DFT results

- bare CoSi₂(111) slab whose topmost trilayer is Si–Co–Si, surface Si atom (bonded to 3 Co and 3 Si, and to Cl of the adsorbate; level with the adsorbate-free surface's top heavy atom) beside reacted SiH2Cl2 (split into ClH2Si (on Co and Si) and Cl (on Co and Si)), adsorbed at an areal density of 0.91/nm²: PBEsol ΔSCF on r2SCAN+rVV10 geometries (remark: its lab check passed, but had no case like this; other products may be lower) Si 2p3/2 BE (vs. EF, one-point calibration to experiment) 99.78 eV, silicon 2p3/2 core-electron binding energy shift (ΔCEBE) from the same level in the substrate 0.20 eV
- IGZO [P2/m], phosphorus at the oxygen position, cations ordered, O site, first shell of 3 In + 1 Zn with mean distance 2.12 Å, m_tot = 0 μB at q = +7 and 1 μB at q = +6, metastable (not lowest-energy) state at q = +7: DD-r2SCAN (remark: it has rearranged away from the named sites; one charge is never the lowest (negative U); an unsure charge correction; one vibration describes it poorly; from an extrapolated curve; such values missed their lab check) Huang–Rhys factor in charge state +6, starting from the geometry of charge state +7 94
- ruthenium metal [P6₃/mmc], under (112̄2)[112̄3̄] shear, all other stress components relaxed: DFT-PBEsol (remark: the same calculation in r2SCAN missed its lab check) ideal shear strength τ_max (first peak of true stress vs. strain) 24.9 GPa
- bare (100) surface of TiN, ordered monolayer of the phosphonic acid C8H19O3P (R-PO(OH)2 → RPO3* + H2, R = octyl): BEEF-vdW on rev-vdW-DF2 geometries (remark: not checked against measurements; a small difference, which magnifies errors) reaction energy per additional molecule as coverage goes from 3.20 to 3.74 nm⁻² (negative if favourable) -0.2 eV, reaction energy per additional molecule as coverage goes from 3.74 to 4.48 nm⁻² (negative if favourable) -1.8 eV
- gaseous ZrF2(OH)2, name: difluorodihydroxozirconium: ωB97M-V//ωB97X-D3(BJ) (remark: not checked against measurements; the ion is at best metastable; a dipole-bound anion wouldn't show in this basis) electron affinity (adiabatic) -0.13 eV
- amorphous HfO₂ layer between (001)-oriented TiN electrodes with an additional 5.2 oxygen atoms per square nanometre, N atom (bonded to 5 Ti at 2.01 to 2.12 Å; 3.0 Å from the defect's centre; 2.2 Å into the electrode from the electrode's outer plane) at F on N's site (in the electrode's outer plane) in a stack: PBEsol ΔSCF on r2SCAN geometries (remark: atoms' shifts narrowly missed their lab check; one small model of the interface; the stack has a lower, rebuilt form; includes a wider rearrangement of the stack; atoms move off their sites) defect-induced shift in the N 1s binding energy of the same atom -0.44 eV, N 1s initial-state shift referenced to the same atom without the defect -0.42 eV, final-state (screening) contribution to the N 1s binding energy shift relative to the same atom in the defect-free structure -0.02 eV
- iridium [Fm3̄m], Co solute: PBEsol on r2SCAN geometries (remark: the same calculation in r2SCAN missed its lab check on differences between solutes) equilibrium activation enthalpy of vacancy-assisted diffusion, with its most stable site as the zero of energy 4.37 eV
- MoO(OH)/MoSi₂(110) (tetragonal phase, Mo/Si-terminated): rev-vdW-DF2 (remark: this method missed its lab check) formation energy w.r.t. Mo(s) + H₂O(g) + H₂(g) -1.35 eV
- otherwise clean Si₀.₅Ge₀.₅(001)(2×1), reaction H* + H* → H2(g) (recombinative desorption) at the two atoms of one dimer (Si-H and Si-H), surface supercell of 2.46 nm²: rev-vdW-DF2//r2SCAN+rVV10 (remark: r2SCAN+rVV10 missed its lab check on barriers; one random arrangement of the alloy) ΔE‡ 2.29 eV, backward barrier from the adsorbed products 0.63 eV
- Li-Ru-Ga compound LiRuGa₂ [Fm3̄m]: r2SCAN + SOC (remark: not checked against measurements) SF, summed over both spins 34.6 Å⁻², ⟨vF⟩ 7.99 ×10⁵ m/s, g(EF), electronic density of states per atom at the Fermi level 0.391 states/(eV atom)
- bare Rh(111), C atom (bonded to 3 H and N; one of 8 alike) of intact adsorbed Zr(NMe2)4, coverage 1.01 per nm²: r2SCAN on r2SCAN+rVV10 geometries C Bader charge (ground state) 0.28 e, Bader charge of C with the core hole (hole charge included) -0.80 e, Bader electron gain ΔN of the adsorbate in response to core ionization (overestimates the transferred charge) 0.58, CLS_max − CLS_min for C 1s over like atoms (initial state) 0.38 eV
- SiBr₃Cl on Si-terminated TaSi₂(101̄2): optB88-vdW//rev-vdW-DF2 (remark: the same calculation in rev-vdW-DF2 missed its lab check) adsorbate binding energy (negative = attractive) -0.63 eV, formation energy relative to HCl(g), SiH₄(g), HBr(g) and H₂(g) -3.75 eV
- the gas-phase reaction InMe2(hmds) → InMe2 + hmds, hmds: bis(trimethylsilyl)amido: a collision-limit estimate on r2SCAN-D4//PBE0-D3(BJ) (remark: not checked against measurements) upper bound on log10(k∞/s⁻¹) at 200 °C -14.6, upper bound on log10(k∞/s⁻¹) at 300 °C -8.4, upper bound on log10(k∞/s⁻¹) at 400 °C -4.1
- GeCl₄ adsorbed on hydroxylated α-cristobalite SiO₂(101) with 4.9 single Si–OH groups per nm², molecular adsorbate, areal density 0.61 nm⁻²: rev-vdW-DF2//r2SCAN+rVV10 (remark: the same calculation in r2SCAN+rVV10 missed its lab check) electronic adsorption energy ΔE_ads, exothermic negative -0.36 eV
- Si(100)-(2×1) surface made up of H–Si–Si–NH₂ dimers with all NH₂ groups on one side of the row, band of the Hf-Cl stretch of Cl bonded to Hf (mixed with the motion of the slab's own bonds; the lower in wavenumber of 2 such; one mode per cell) at the reacting site after the step N-H* + HfCl4 → N-HfCl3* + HCl, simulation cell of 1.2 nm²: r2SCAN+rVV10 (remark: the product may have lower forms; less sure, as it couples to atoms that were held) harm. freq. 307 cm⁻¹, harmonic frequency with H replaced by D 301 cm⁻¹
- aminated monoclinic HfO2(001), with 3.8 bridging NH2 and 3.8 bridging OH per nm², surface Hf atom (bonded to 6 O; 1.7 Å below the adsorbate-free surface's top heavy atom) beside reacted SiMe3Cl (split into C3H9Si (on N) and Cl (on Hf)), coverage 0.95 per nm²: HSE06 ΔSCF on r2SCAN+rVV10 geometries (remark: its lab check passed, but had no case like this; the surface is metastable, as it has a lower form; its calibration, in a metal, may not carry over; other products may be lower; less sure for a transition metal in a compound) Hf 4f7/2 core-level binding energy (CLBE, from the surface's pre-adsorption vacuum level, aligned to one measured peak) 20.84 eV
- gaseous RuCl4, name: ruthenium tetrachloride: CCSD(T)//ωB97X-D3(BJ) (remark: not checked against measurements) negative-ion vertical detachment energy 4.77 eV
- dissociative (e,2e) reaction of gas-phase RuH yielding Ru⁺ and atomic H: PBE0-D3(BJ)//ωB97X-D3(BJ) (remark: not checked against measurements; includes a large, rough spin-orbit shift; an atom's spin-orbit lowering may be too small) thermochemical threshold at 0 K 9.87 eV
- wurtzite AlN with Zn on 6.25% of the cation sites and W on 2.08% of the cation sites, stress-free, one quasi-random Al44Zn3WN48 cell, uniform polarization reversal through the layered hexagonal structure: r2SCAN+rVV10 transition-state cell volume normalized per cation site 19.87 Å3, lattice parameter ratio c/a of the transition-state structure 1.297, theoretical bandgap energy (at the transition state) 1.30 eV
- elementary step CH₃N(C)CH₂CNCH₃* + * → CH₃N(C)CH₂CNCH₂* + H* on Ni(111): optB88-vdW//rev-vdW-DF2 (remark: not checked against measurements) ΔE of reaction with adsorbates at infinite separation 0.51 eV
- isolated system of one neutral chromium atom and one neutral niobium atom, lowest-energy state found, with respect to the isolated atoms: scalar-relativistic r2SCAN (remark: not checked against measurements) interaction potential at an internuclear distance of 2 Å -1.629 eV
- gaseous WF6(NMe3), name: hexafluoro(trimethylamine)tungsten: PBE0-D3(BJ)//ωB97X-D3(BJ) (remark: not checked against measurements) IP_vert 11.06 eV, adiabatic ionization potential (cation consists of loosely bound fragments) 7.73 eV, vertical electron affinity EA_v 1.54 eV, adiabatic electron affinity (anion is a weakly bound complex of fragments) 2.75 eV, VDE of the anion (dissociated into weakly bound fragments) 3.65 eV
- aqueous [Ru(C5H7O2)(OH)(H2O)3]⁺, octahedral, doublet, ligand bound by 2 carbonyl O; ligand, in any protonation state: acetylacetonate: ωB97M-V/SMD//B3LYP-D4 with no outer waters E(HOMO) -8.868 eV, E(LUMO) (may correspond to a diffuse state) -0.598 eV, ΔE_solv (continuum model) -301.3 kJ/mol, magnitude of the dipole moment with the center of mass as origin 3.93 D
- a parallel bilayer of SnSe2 on GaSe in AbbA CaB stacking, sites lettered from the bottom, anions in capitals, strained to a common lattice: HSE06 on r2SCAN+rVV10 geometries (remark: not checked against measurements) theoretical bandgap energy 1.12 eV
- bare W(100), one impact of a neutral 15 eV He atom, incident along the normal, on a line that passes 1.45 Å from W at the top and 1.35 Å from W 1.5 Å below the top, slab at 0 K, at the moment of the greatest force on the projectile: DFT (r2SCAN) (remark: not checked against measurements; one trajectory, not a mean) PE vs. resting slab + distant projectile 12.84 eV
- Al in place of Hf at the 180° domain wall on (010) in polar orthorhombic (Pca21) Hf0.5Zr0.5O2, with the tetragonal pattern kept and the polar layers in register, cations ordered in planes that alternate along c, at -2% biaxial strain across the polar axis, charge -1, defect at (0, 0, 0) of the non-polar parent's cell, one defect per 53 Å² of wall: LDA on r2SCAN+rVV10 geometries (remark: not checked against measurements; the periodic cell distorts the wall's potential step; a lower state, in which the wall leaves or distant rows reverse, isn't counted; uncorrected for its images' field, which can attract the wall) binding energy between defect and domain wall, Eb > 0 for attraction 0.302 eV
- the aqueous equilibrium [AlCl(H2O)5]²⁺ ⇌ [AlCl(OH)(H2O)4]⁺ + H⁺: ωB97M-V/SMD//B3LYP-D4 with 12 explicit outer waters (remark: this method missed its lab check; the method's mean absolute error on like measurements is 1.6 log units) pK_a at 25 °C 4.6, ΔG° of reaction at 25 °C 26.5 kJ/mol
- Pd₇P₃ (palladium phosphide) [R3̄], cell and coordinates from the r²SCAN meta-GGA: hybrid DFT (HSE06) ⟨vF⟩ 4.75 ×10⁵ m/s
- amorphous In-Ga-Zn-O (In:Ga:Zn = 1:1:4), Ga atom (bonded to 5 O at 1.83 to 2.15 Å), defect-free quenched configuration #3: LAK on r2SCAN geometries (remark: such values missed their lab check; a learned potential made the glass) quadrupole interaction constant C_Q of the ⁷¹Ga nucleus 26.2 MHz
- 1T-hafnium disulphide [P3̄m1], tantalum at the hafnium position: r2SCAN+rVV10 nearest-neighbour Ta–S distance, charge state 0 2.46 Å, off-center displacement of Ta (charge state 0) 0.00 Å, nearest-neighbour Ta–S distance, charge state -1 2.50 Å, off-center displacement of Ta (charge state -1) 0.00 Å
- a-In-Zn-O (cation ratio In:Zn = 1:5), hydroxyl's O at interstitial H (charge -1; with two electrons trapped on metals): r2SCAN ΔSCF (remark: a learned potential made the glass; without the cell's charged background, about 0.2 eV higher per unit of positive charge; most sites may ionize in a larger cell; some sites include a lasting rearrangement of the glass; most sites are probably less stable than at charge +1) average O 1s binding energy shift of 8 sites with respect to the O average in the defect-free film 1.01 eV, shift in O 1s core-electron binding energy (ΔCEBE) from the O average of the film without defects, minimum of 8 sites 0.10 eV, O 1s BE shift vs. the defect-free film's O mean (highest of 8 sites) 1.47 eV, average O 1s BE shift for the 3 sites with 1 In and 2 Zn nearest neighbors (vs. the O mean in the defect-free film) 1.20 eV, mean shift in O 1s core-electron binding energy (ΔCEBE) across the 3 sites whose first coordination shell is 3 Zn, measured from the O average in the defect-free film 1.01 eV
- NH₂/NH-terminated amorphous Si₃N₄ (4.3 NH₂/nm², 4.3 NH/nm²), MoCl5 adsorbed on a full inhibitor layer of benzoic acid (bound by PhCOOH + NH2* → C7H5O2* + NH3; 4.3 per nm²), less one molecule per cell,, cell footprint 1.16 nm², gas pressure set to 10 Pa: transition-state theory on r2SCAN+rVV10 (remark: not checked against measurements; one patch of a glass that a learned potential made; the slab has a lower form; with estimated vibrations) log10 θ_mol,eq (fractional, non-reactive) at 400 °C -8.4